First-principles data

| crystal | space group | method | remark | energy of mixing ΔE_mix (reference states: NbN and TaN, both in space group P63/mmc) [meV atom⁻¹] |
|---|---|---|---|---|
| N8Nb3Ta5 | Amm2 | DFT-LDA | doubtful: it includes the strain energy of another functional's geometry | -3.664 |